Simulation summary

CuHfRuSi2 [I-4m2, tetragonal], +2.25% biaxial strain in (001), no Poisson relaxation by r²SCAN => lowest optical phonon at the zone centre (negative if imaginary) 99.69 cm⁻¹